{"compound": "an isolated pair of neutral Mo and Ir atoms", "system": "lowest electronic state found, relative to the separate atoms", "method": "scalar-relativistic Hartree-Fock", "remark": "not checked against measurements", "pair potential V(r) at r = 0.8 Å [eV]": 668.8, "pair potential V(r) at r = 0.9 Å [eV]": 396.8, "pair potential V(r) at r = 1 Å [eV]": 238.9}
{"compound": "an isolated pair of neutral Zr atoms", "system": "lowest electronic state found, relative to the separate atoms", "method": "scalar-relativistic PBE0", "remark": "not checked against measurements", "pair potential V(r) at r = 1.4 Å [eV]": 29.03, "pair potential V(r) at r = 1.5 Å [eV]": 16.51, "pair potential V(r) at r = 1.6 Å [eV]": 8.468, "pair potential V(r) at r = 1.8 Å [eV]": 0.480, "pair potential V(r) at r = 2 Å [eV]": -2.323, "pair potential V(r) at r = 2.2 Å [eV]": -2.921}
{"compound": "an isolated pair of neutral Ga and Sr atoms", "system": "lowest electronic state found, relative to the separate atoms", "method": "scalar-relativistic MP2", "remark": "not checked against measurements", "pair potential V(r) at r = 2.6 Å [eV]": 0.280}
{"compound": "an isolated pair of neutral N and Bi atoms", "system": "lowest electronic state found, relative to the separate atoms", "method": "scalar-relativistic MP2", "remark": "not checked against measurements", "pair potential V(r) at r = 0.7 Å [eV]": 317.8}
{"compound": "an isolated pair of neutral Cl and Ca atoms", "system": "lowest electronic state found, relative to the separate atoms", "method": "scalar-relativistic LDA", "remark": "not checked against measurements", "pair potential V(r) at r = 0.15 Å [eV]": 11725.7, "pair potential V(r) at r = 0.2 Å [eV]": 6729.1, "pair potential V(r) at r = 0.25 Å [eV]": 4300.1, "pair potential V(r) at r = 0.3 Å [eV]": 2925.8, "pair potential V(r) at r = 0.35 Å [eV]": 2007.4, "pair potential V(r) at r = 0.4 Å [eV]": 1422.1}
{"compound": "an isolated pair of neutral Mg and Rb atoms", "system": "lowest electronic state found, relative to the separate atoms", "method": "scalar-relativistic MP2", "remark": "not checked against measurements", "pair potential V(r) at r = 0.3 Å [eV]": 3465.5, "pair potential V(r) at r = 0.35 Å [eV]": 2362.6, "pair potential V(r) at r = 0.4 Å [eV]": 1679.7, "pair potential V(r) at r = 0.45 Å [eV]": 1239.1, "pair potential V(r) at r = 0.5 Å [eV]": 937.3, "pair potential V(r) at r = 0.6 Å [eV]": 542.6}
{"compound": "isolated neutral Ru–Sn diatomic system", "system": "lowest electronic state found, relative to the separate atoms", "method": "scalar-relativistic PBE0", "remark": "not checked against measurements", "pair potential V(r) at r = 0.35 Å [eV]": 8557.6, "pair potential V(r) at r = 0.4 Å [eV]": 5880.2, "pair potential V(r) at r = 0.45 Å [eV]": 4226.8, "pair potential V(r) at r = 0.5 Å [eV]": 3138.1, "pair potential V(r) at r = 0.6 Å [eV]": 1795.7, "pair potential V(r) at r = 0.7 Å [eV]": 1027.3}
{"compound": "isolated neutral Mg–Ir diatomic system", "system": "lowest electronic state found, relative to the separate atoms", "method": "scalar-relativistic Hartree-Fock", "remark": "not checked against measurements; lacks spin-orbit coupling, which matters here", "pair potential V(r) at r = 0.9 Å [eV]": 172.9, "pair potential V(r) at r = 1 Å [eV]": 109.7, "pair potential V(r) at r = 1.1 Å [eV]": 70.16, "pair potential V(r) at r = 1.2 Å [eV]": 45.62, "pair potential V(r) at r = 1.3 Å [eV]": 30.48, "pair potential V(r) at r = 1.4 Å [eV]": 20.70}
{"compound": "isolated neutral Ne–Cr diatomic system", "system": "lowest electronic state found, relative to the separate atoms", "method": "scalar-relativistic PBE0", "remark": "not checked against measurements", "pair potential V(r) at r = 0.9 Å [eV]": 70.97, "pair potential V(r) at r = 1 Å [eV]": 47.43, "pair potential V(r) at r = 1.1 Å [eV]": 30.37, "pair potential V(r) at r = 1.2 Å [eV]": 19.25, "pair potential V(r) at r = 1.3 Å [eV]": 12.22, "pair potential V(r) at r = 1.4 Å [eV]": 7.890}
{"compound": "isolated neutral Be–F diatomic system", "system": "lowest electronic state found, relative to the separate atoms", "method": "scalar-relativistic PBE0", "remark": "not checked against measurements", "pair potential V(r) at r = 0.05 Å [eV]": 7544.3, "pair potential V(r) at r = 0.07 Å [eV]": 4847.3, "pair potential V(r) at r = 0.1 Å [eV]": 2928.1, "pair potential V(r) at r = 0.125 Å [eV]": 2076.5, "pair potential V(r) at r = 0.15 Å [eV]": 1532.1, "pair potential V(r) at r = 0.2 Å [eV]": 899.7}
{"compound": "isolated neutral Li–Pt diatomic system", "system": "lowest electronic state found, relative to the separate atoms", "method": "scalar-relativistic MP2", "remark": "not checked against measurements", "pair potential V(r) at r = 0.125 Å [eV]": 9656.4, "pair potential V(r) at r = 0.15 Å [eV]": 6855.8, "pair potential V(r) at r = 0.2 Å [eV]": 3782.6, "pair potential V(r) at r = 0.25 Å [eV]": 2309.6, "pair potential V(r) at r = 0.3 Å [eV]": 1515.9, "pair potential V(r) at r = 0.35 Å [eV]": 1036.9}
{"compound": "isolated neutral Li–C diatomic system", "system": "lowest electronic state found, relative to the separate atoms", "method": "scalar-relativistic CCSD(T)", "remark": "not checked against measurements", "pair potential V(r) at r = 1.2 Å [eV]": 2.579, "pair potential V(r) at r = 1.3 Å [eV]": 0.585, "pair potential V(r) at r = 1.4 Å [eV]": -0.748, "pair potential V(r) at r = 1.5 Å [eV]": -1.608}